DFT results

Formula, Symmetry, System, experiment, Theory, Remark, Result
ordered Sn₀.₂Ge₀.₈, I4₁/a, "Ga on the Sn site (GaSn), 1 of 6 replaced", -, rev-vdW-DF2, doubtful: it includes the strain energy of another functional's geometry, substitution energy -0.03 eV
Ca₂Ni, Cmcm, "(001)-oriented surface, t_film = 4.0 Å", -, HISS, doubtful: it includes the strain energy of another functional's geometry, surface energy per unit area 0.62 J/m²
Sc₂AsSe, R-3m, "(11-20)-oriented surface, t_film = 3.8 Å", -, r²SCAN+SOC, -, electronic DOS in a window of about ±0.2 eV centered on the Fermi energy 0.720 states/eV per atom
HfVGe, P4/nmm, "(001) surface, 14.4 Å film", -, PET-OMAD-S (machine-learned potential), -, surface energy per unit area 1.90 J/m²
Pt₄Se₆TeS, Cm, -, -, MS-PBEl, doubtful: it includes the strain energy of another functional's geometry, Pt₂Se₃Te–Pt₂Se₃S mixing energy (C2/m endmembers as reference) 1.276 meV per atom
ordered In₀.₂₅Ga₀.₇₅, I4/mmm, -, -, GGA-PBEsol, -, cell volume per atom 19.8 Å³/atom
FeAg₃F₇, Cmmm, "neutral Ag vacancy defect (VAg) (8-fold site), 33 atoms per supercell", -, GGA-PBEsol, not the ground state, electronic DOS in a window of about ±0.4 eV centered on the Fermi energy 0.459 states/eV per atom; spin polarization near the Fermi level 30.53 %; net spin magnetic moment per cell 11.02 μ_B; largest local spin magnetic moment μ_spin 3.746 μ_B
Mg4Zn3, R-3, "Li substituting for Mg (next to 8 Mg and 6 Zn), 1 in 16", -, GGA-PBEsol, -, electronic DOS in a window of about ±0.4 eV centered on the Fermi energy 0.298 states/eV per atom
KSrRhH₆, F-43m, "(110)-oriented surface, t_film = 8.1 Å", -, GGA-PBEsol, -, IP 4.98 eV
HfTa₂SnSe₈, P2/m, "neutral antisite Ta on the Se sublattice (TaSe) (next to 1 Sn and 2 Ta), 36-atom cell, μi = μi(pure element)", -, rVV10, -, E_f 2.11 eV
Ti6C3O2, C2/m, -, -, HSE06, doubtful: it includes the strain energy of another functional's geometry, ΔHf -1.66 eV atom⁻¹
Ta₂VRh, P4₂/mmc, -, -, optB88-vdW, -, electronic DOS in a window of about ±0.4 eV centered on the Fermi energy 0.916 states/eV per atom
NbB3, C2/c, "W substituting for Nb, 8.33% W", -, r²SCAN, -, lattice constant a 5.343 angstrom; lattice constant b 3.073 angstrom; lattice parameter c 16.80 angstrom; ⟨d⟩ from the doped site to its 12 NNs 2.426 angstrom; relative variation of the volume per atom -0.481 %
stannic oxide (SnO₂), Pnma, -, "SnO2 (phase not stated): band gap 3.5 eV (approximate value, undoped n-type)", vdW-DF2, -, theoretical electronic band gap 1.45 eV
ZrNbO₄F, P222₁, "La on the Zr site (LaZr), 1 of 4 replaced", -, GGA-PBEsol, doubtful, net spin magnetic moment per cell 0.492 μ_B; largest local spin magnetic moment μ_spin 0.056 μ_B
AgSn₅Sb₄, I4/mmm, "(100)-oriented surface, t_film = 9.0 Å", -, r²SCAN, -, surface energy per unit area 0.36 J/m²